Within optB86b-vdW on r²SCAN geometries, interstitial beryllium (Beᵢ) diffusion in TiN (titanium nitride) (space group Fm-3m) (remark: not checked against measurements) is found to have a 3D migration barrier of 1.95 eV and a solution energy at the highest saddle point, relative to bulk Be of 5.65 eV.

Within DFT-r2SCAN, diffusion of the interstitial N along the coincidence interface of RuAl(110) with Ti(0001) (10:18 coincidence cell, rotation angle 5.3°, Ti strained by -2.2% and -4.2%) (remark: this method missed its lab check; an idealized interface; the defect probably lies lower away from the interface) is found to have a migration barrier along [001] of 0.90 eV, a migration barrier along [1-10] of 0.90 eV, a migration barrier along the easiest direction, referenced to bulk of -1.08 eV and a migration barrier in the easiest direction minus the bulk's, plus the segregation energy of -3.51 eV.

Within DFT-r2SCAN, Zr migration by the vacancy mechanism in TaSi2 (space group P6222) (on Ta's site, paired with a vacancy of Ta) (remark: not checked against measurements; an upper bound; activation energies built on it missed their lab check) is found to have a migration energy along [001] of 5.79 eV, an upper bound on the barrier to 3D long-range migration, Em of 5.85 eV and a highest saddle-point energy for solute jumps, relative to the most stable solute–vacancy pair of 4.66 eV.

Within PBEsol on r²SCAN geometries, interstitial molybdenum (Moᵢ) diffusion in TiSi (titanium monosilicide) (space group Pnma) (cell edges ordered b < c < a) (remark: not checked against measurements) is found to have a migration energy along [010] of 0.76 eV, a 3D migration barrier of 1.09 eV, a solution energy at the highest saddle point, relative to bulk Mo of 6.06 eV, an energy of the true interstitial relative to the lowest-energy configuration, in which it occupies a host site of 0.16 eV and a diffusion barrier between interstitial sites, excluding paths that rest on a host atom's site of 0.61 eV.

Within PBEsol on r²SCAN geometries, zinc diffusion by exchange with a vacancy in RuTi (space group Pm-3m) (substituting for Ru, as a complex with a vacant Ru site) (remark: not checked against measurements; an upper bound; activation energies built on it missed their lab check) is found to have a 3D migration barrier of 4.07 eV and a highest saddle-point energy for solute jumps, relative to the most stable solute–vacancy pair of 3.36 eV.

Within RPBE on r²SCAN geometries, In migration by the vacancy mechanism in V2AlC (space group P63/mmc) (on Al's site, paired with a vacancy of Al) (remark: not checked against measurements; activation energies built on it missed their lab check) is found to have an in-plane migration barrier, (001) plane of 0.74 eV and a highest saddle-point energy for solute jumps, relative to the most stable solute–vacancy pair of 0.57 eV.

diffusion of the pair of substitutional Si and a vacancy on Ta sites in bulk WC-type TaN was studied in DFT-PBEsol (remark: not checked against measurements; not relaxed in its magnetic state), where its migration energy barrier equals 3.64 eV.

Within RPBE on r²SCAN geometries, iridium diffusion by exchange with a vacancy in ZrC (zirconium carbide) (space group Fm-3m) (substituting for Zr, as a complex with a vacant Zr site) (remark: not checked against measurements; a lower path may be missing; activation energies built on it missed their lab check) is found to have a 3D migration barrier of 5.15 eV and a highest saddle-point energy for solute jumps, relative to the most stable solute–vacancy pair of 4.86 eV.

Within DFT-r2SCAN, iron diffusion by exchange with a vacancy in IrSi (iridium monosilicide) (space group Pnma) (replacing iridium, paired with an iridium vacancy, b the shortest and c the longest axis) (remark: not checked against measurements; an upper bound; activation energies built on it missed their lab check) is found to have a migration energy along [010] of 2.98 eV, an upper-bound migration barrier for diffusion in the (100) plane of 3.12 eV, an upper bound on the barrier to 3D long-range migration, Em of 3.18 eV and a highest saddle-point energy for solute jumps, relative to the most stable solute–vacancy pair of 2.56 eV.

Within DFT-r2SCAN, diffusion of the interstitial H along the coincidence interface of NiAl(110) with O-terminated α-quartz SiO2(0001) (near-coincidence 15:8 cell, rotated through 30°, SiO₂ layer under 2.9% and 0.8% in-plane strain) (remark: this method missed its lab check; an idealized interface; some host atoms leave their sites in the lowest form) is found to have a migration barrier along [1-10] of 1.31 eV, a migration barrier along the easiest direction, referenced to bulk of 0.25 eV and a migration barrier in the easiest direction minus the bulk's, plus the segregation energy of -1.28 eV.

diffusion of the interstitial B along the Σ7 (321)[-111] symmetric tilt grain boundary in CsCl-type NiAl was studied in DFT-r2SCAN (remark: not checked against measurements), where its migration barrier along [-111] equals 1.03 eV, its migration barrier along [1-45] equals 2.38 eV, its migration barrier along the easiest direction, referenced to bulk equals 0.78 eV and its migration barrier in the easiest direction minus the bulk's, plus the segregation energy equals -2.03 eV.

Within RPBE, the Ti adatom on Si/Ti-terminated C54 TiSi2(100) (simple bulk cut, cell setting with c > b > a) (remark: the same calculation in r2SCAN missed its lab check on pure metals' adatoms; a lower path may exist; may depend on the cell's size; uses lower magnetic states in which it wasn't relaxed; this ideal face wouldn't be stable in equilibrium; the path runs obliquely to this direction) is found to have a migration energy perpendicular to [0-11] of 2.01 eV and a migration barrier across [0-11] relative to the lowest metastable state on the path of 0.81 eV.